crystal & symmetry & method & calculated band-gap energy [eV] \\
\hline
Ag$_2$SrI$_4$ & I422 & r²SCAN+rVV10 & 3.0 \\
BiB$_3$S$_6$ & P2$_1$/c & r²SCAN+rVV10 & 2.4 \\
CuZr$_3$ & P4/mmm & LDA & 0.0 \\
Sr$_2$C$_2$I & C2/m & r²SCAN & 0.0 \\
NiSrGeH & P4/nmm & r²SCAN & 0.0 \\
Ru$_2$Nb & Immm & GGA-PBE & 0.0 \\
GeTe$_3$I$_2$ & P-3m1 & HSE & 1.1 \\
Mo$_2$NaS$_4$ & R-3m & GGA-PBEsol & 0.0 \\
UBa$_3$O$_6$ & P2$_1$/c & r²SCAN & 2.4 \\
aluminum vanadate & P3$_1$21 & r²SCAN & 4.0 \\
Li$_5$CsSb$_2$ & R-3m & r²SCAN & 0.8 \\
V$_2$ThPbO$_8$ & I-4m2 & r²SCAN & 2.5 \\